crystal  symmetry  theory  calculated smallest direct gap [eV]
HfTeSe2S2  P-1  HSE06+D3(BJ)  1.202